Computed values

formula; space group; system; method; remark; result; experimental value
cubic LaGaSe3; No. 221; -; PET-OMAD-S (machine-learned potential); -; "arithmetic mean of the Voigt and Reuss shear moduli 25.76 GPa; isotropic Young's modulus in the Voigt–Reuss–Hill (VRH) scheme 68.57 GPa; E − E(R-3c) 219.4 meV per atom; Poisson's ratio (Voigt–Reuss–Hill average) 0.331; longitudinal wave velocity of the polycrystalline aggregate 4.100 km/s; speed of sound (shear waves, polycrystal) 2.061 km/s"; -
orthorhombic Ag2InAl3; No. 42; -; MACE-MPA-0 (machine-learned potential); -; "arithmetic mean of the Voigt and Reuss shear moduli 13.05 GPa; isotropic Young's modulus in the Voigt–Reuss–Hill (VRH) scheme 36.71 GPa"; -
tetragonal SiGe3; No. 115; -; LDA; -; "arithmetic mean of the Voigt and Reuss shear moduli 58.93 GPa; isotropic Young's modulus in the Voigt–Reuss–Hill (VRH) scheme 141.7 GPa; C11 166.0 GPa; C12 22.85 GPa; C13 49.87 GPa; C33 137.8 GPa"; -
CsCl-type NiSi; -; -; MACE-MPA-0 (machine-learned potential); -; "arithmetic mean of the Voigt and Reuss shear moduli 16.26 GPa; isotropic Young's modulus in the Voigt–Reuss–Hill (VRH) scheme 47.26 GPa; C11 172.9 GPa; C12 166.2 GPa; C44 39.53 GPa; Poisson's ratio (Voigt–Reuss–Hill average) 0.453"; NiSi (Pnma): Young's modulus = 132 GPa (average for polycrystalline thin film)
TiSiC2; P63mc; -; PBEsol; -; "arithmetic mean of the Voigt and Reuss shear moduli 71.78 GPa; isotropic Young's modulus in the Voigt–Reuss–Hill (VRH) scheme 191.1 GPa; C11 342.2 GPa; C12 119.2 GPa; C13 101.6 GPa"; -
tetragonal Hf2Si2PCl; No. 99; -; PBE; -; "arithmetic mean of the Voigt and Reuss shear moduli 76.55 GPa; isotropic Young's modulus in the Voigt–Reuss–Hill (VRH) scheme 188.2 GPa; C11 213.9 GPa; C12 73.82 GPa; C13 73.66 GPa; C33 176.9 GPa"; -
trigonal Cd4Hg2S5Te; No. 156; -; PET-MAD-S 1.6+D3(BJ) (machine-learned potential); -; "arithmetic mean of the Voigt and Reuss shear moduli 13.46 GPa; isotropic Young's modulus in the Voigt–Reuss–Hill (VRH) scheme 37.41 GPa; C11 80.36 GPa; C12 47.96 GPa; C13 41.55 GPa; C33 84.63 GPa"; -
triclinic Li3InAs2Mo2O14; No. 2; -; MACE-MPA-0 (machine-learned potential); -; "arithmetic mean of the Voigt and Reuss shear moduli 33.57 GPa; isotropic Young's modulus in the Voigt–Reuss–Hill (VRH) scheme 86.26 GPa; Poisson's ratio (Voigt–Reuss–Hill average) 0.285; longitudinal wave velocity of the polycrystalline aggregate 5.157 km/s; speed of sound (shear waves, polycrystal) 2.828 km/s; Debye temperature from elastic wave velocities 403.3 K"; -
rhombohedral ScBi2FeO6; No. 146; -; PET-OMat-S (machine-learned potential); -; "arithmetic mean of the Voigt and Reuss shear moduli 48.41 GPa; isotropic Young's modulus in the Voigt–Reuss–Hill (VRH) scheme 125.6 GPa; C11 205.8 GPa; C12 105.0 GPa; C13 50.52 GPa; C33 141.0 GPa"; -
orthorhombic RuPdSi2; No. 31; -; PET-OMat-S (machine-learned potential); -; "arithmetic mean of the Voigt and Reuss shear moduli 95.02 GPa; isotropic Young's modulus in the Voigt–Reuss–Hill (VRH) scheme 243.3 GPa; Poisson's ratio (Voigt–Reuss–Hill average) 0.280; longitudinal wave velocity of the polycrystalline aggregate 6.355 km/s; speed of sound (shear waves, polycrystal) 3.510 km/s; Debye temperature from elastic wave velocities 480.9 K"; -
tetragonal LiBeP; No. 129; -; PBE; -; "arithmetic mean of the Voigt and Reuss shear moduli 43.43 GPa; isotropic Young's modulus in the Voigt–Reuss–Hill (VRH) scheme 106.0 GPa; C11 174.5 GPa; C12 7.77 GPa; C13 23.80 GPa"; -
tetragonal rutile VO2; -; -; PET-OMat-S (machine-learned potential); doubtful: it relaxed to a cell whose proportions differ from the given one's by over 8%; "arithmetic mean of the Voigt and Reuss shear moduli 111.5 GPa; isotropic Young's modulus in the Voigt–Reuss–Hill (VRH) scheme 287.0 GPa; C11 313.1 GPa; C12 193.8 GPa; C13 161.9 GPa; C33 355.6 GPa"; -
cubic Ag; No. 225; -; EAM (force field); -; "arithmetic mean of the Voigt and Reuss shear moduli 29.87 GPa; isotropic Young's modulus in the Voigt–Reuss–Hill (VRH) scheme 81.78 GPa; C11 124.8 GPa; C12 93.83 GPa; C44 46.28 GPa; Poisson's ratio (Voigt–Reuss–Hill average) 0.369"; shear modulus = 29 GPa (polycrystal, cast block, average over directions, torsion), Young's modulus = 81 GPa, C11 = 124 GPa (A1, single crystal, 298 K, adiabatic), C12 = 92 GPa (cubic, single crystal, 298 K, adiabatic), C44 = 45.4 GPa (fcc, single crystal, 298 K, adiabatic), Poisson's ratio = 0.38 (fcc)
orthorhombic PdCo3; No. 47; -; PET-OMat-S (machine-learned potential); -; "arithmetic mean of the Voigt and Reuss shear moduli 83.09 GPa; isotropic Young's modulus in the Voigt–Reuss–Hill (VRH) scheme 214.0 GPa; Poisson's ratio (Voigt–Reuss–Hill average) 0.288; longitudinal wave velocity of the polycrystalline aggregate 5.362 km/s; speed of sound (shear waves, polycrystal) 2.927 km/s; Debye temperature from elastic wave velocities 423.1 K"; -
Pb3C2Ge; P3m1; -; PET-OMat-S (machine-learned potential); -; "arithmetic mean of the Voigt and Reuss shear moduli 18.71 GPa; isotropic Young's modulus in the Voigt–Reuss–Hill (VRH) scheme 50.24 GPa; C11 78.09 GPa; C12 31.18 GPa; C13 46.35 GPa; C33 77.25 GPa"; -
trigonal AlB2N2P; No. 156; -; PET-OMAD-S (machine-learned potential); -; "arithmetic mean of the Voigt and Reuss shear moduli 122.1 GPa; isotropic Young's modulus in the Voigt–Reuss–Hill (VRH) scheme 306.2 GPa; C11 346.7 GPa; C12 159.2 GPa; C13 88.16 GPa; C33 513.2 GPa"; -
CaFeH3; Pm-3m; -; SevenNet-l3i5 (machine-learned potential); -; "arithmetic mean of the Voigt and Reuss shear moduli 36.14 GPa; isotropic Young's modulus in the Voigt–Reuss–Hill (VRH) scheme 97.95 GPa; C11 163.7 GPa; C12 87.14 GPa; C44 34.78 GPa"; -
InAlAsSb; Pmm2; on the lattice of InGaAsSb; MACE-MPA-0 (machine-learned potential); -; "arithmetic mean of the Voigt and Reuss shear moduli 22.46 GPa; isotropic Young's modulus in the Voigt–Reuss–Hill (VRH) scheme 58.38 GPa"; -
trigonal RuCoIrSi6; No. 156; -; PET-OMat-S (machine-learned potential); -; "arithmetic mean of the Voigt and Reuss shear moduli 41.22 GPa; isotropic Young's modulus in the Voigt–Reuss–Hill (VRH) scheme 114.2 GPa; C11 212.6 GPa; C12 116.9 GPa; C13 157.4 GPa; C33 213.3 GPa"; -
monoclinic La2Ag2ZnSn; No. 7; -; PET-OMat-S (machine-learned potential); -; "arithmetic mean of the Voigt and Reuss shear moduli 18.28 GPa; isotropic Young's modulus in the Voigt–Reuss–Hill (VRH) scheme 49.33 GPa"; -
rhombohedral Y3InN4; No. 166; -; r2SCAN; -; "arithmetic mean of the Voigt and Reuss shear moduli 104.1 GPa; isotropic Young's modulus in the Voigt–Reuss–Hill (VRH) scheme 259.8 GPa; C11 332.7 GPa; C12 101.8 GPa; C13 87.35 GPa"; -
monoclinic Sc4InN5; No. 12; -; SevenNet-l3i5+D3(BJ) (machine-learned potential); -; "arithmetic mean of the Voigt and Reuss shear moduli 124.1 GPa; isotropic Young's modulus in the Voigt–Reuss–Hill (VRH) scheme 309.2 GPa; Poisson's ratio (Voigt–Reuss–Hill average) 0.246; longitudinal wave velocity of the polycrystalline aggregate 8.369 km/s; speed of sound (shear waves, polycrystal) 4.859 km/s; Debye temperature from elastic wave velocities 710.7 K"; -
hexagonal HfVN2; No. 187; -; SevenNet-0 (machine-learned potential); -; "arithmetic mean of the Voigt and Reuss shear moduli 84.65 GPa; isotropic Young's modulus in the Voigt–Reuss–Hill (VRH) scheme 228.6 GPa; C11 358.7 GPa; C12 179.2 GPa; C13 179.2 GPa; C33 530.5 GPa"; -
trigonal ZrTiS4; No. 164; -; optB88-vdW; -; "arithmetic mean of the Voigt and Reuss shear moduli 27.61 GPa; isotropic Young's modulus in the Voigt–Reuss–Hill (VRH) scheme 67.82 GPa; C11 140.9 GPa; C12 29.66 GPa; C13 11.77 GPa"; -
CeZrNi4; F-43m; -; PET-OMat-S (machine-learned potential); -; "arithmetic mean of the Voigt and Reuss shear moduli 43.29 GPa; isotropic Young's modulus in the Voigt–Reuss–Hill (VRH) scheme 116.9 GPa; C11 175.3 GPa; C12 108.1 GPa; C44 51.26 GPa"; -
rhombohedral Mg2Zn5STe6; No. 160; -; SevenNet-0+D3(BJ) (machine-learned potential); -; "arithmetic mean of the Voigt and Reuss shear moduli 13.85 GPa; isotropic Young's modulus in the Voigt–Reuss–Hill (VRH) scheme 37.79 GPa; C11 68.85 GPa; C12 37.12 GPa; C13 32.11 GPa; C33 76.07 GPa"; -
orthorhombic Pd4GeSi; No. 31; -; SevenNet-0 (machine-learned potential); -; "arithmetic mean of the Voigt and Reuss shear moduli 20.04 GPa; isotropic Young's modulus in the Voigt–Reuss–Hill (VRH) scheme 57.57 GPa"; -
tetragonal Hf2ZrSnS8; No. 121; -; MACE-MPA-0+D3(BJ) (machine-learned potential); doubtful: the cell is unstable against strain in DFT; "arithmetic mean of the Voigt and Reuss shear moduli 13.36 GPa; isotropic Young's modulus in the Voigt–Reuss–Hill (VRH) scheme 38.45 GPa; C11 161.4 GPa; C12 85.23 GPa; C13 71.63 GPa; C33 166.7 GPa"; -
orthorhombic GaAl2P2As; No. 44; -; PET-OMat-S (machine-learned potential); -; "arithmetic mean of the Voigt and Reuss shear moduli 44.66 GPa; isotropic Young's modulus in the Voigt–Reuss–Hill (VRH) scheme 111.6 GPa"; -
orthorhombic Mg3ZnSe4; No. 65; -; PBEsol; -; "arithmetic mean of the Voigt and Reuss shear moduli 39.09 GPa; isotropic Young's modulus in the Voigt–Reuss–Hill (VRH) scheme 98.42 GPa; Poisson's ratio (Voigt–Reuss–Hill average) 0.259; longitudinal wave velocity of the polycrystalline aggregate 5.021 km/s; speed of sound (shear waves, polycrystal) 2.865 km/s"; -
zinc-blende ZrC; -; -; RPBE; -; "arithmetic mean of the Voigt and Reuss shear moduli 39.49 GPa; isotropic Young's modulus in the Voigt–Reuss–Hill (VRH) scheme 108.8 GPa; C11 179.0 GPa; C12 134.2 GPa; C44 57.72 GPa"; ZrC (Fm-3m): shear modulus = 170 GPa (single crystal), Young's modulus = 400 GPa (298 K)
CuPt-ordered In2PAs; -; -; PBEsol; doubtful; "arithmetic mean of the Voigt and Reuss shear moduli 27.80 GPa; isotropic Young's modulus in the Voigt–Reuss–Hill (VRH) scheme 72.02 GPa; C11 101.9 GPa; C12 42.92 GPa; C13 32.34 GPa; C33 108.4 GPa"; -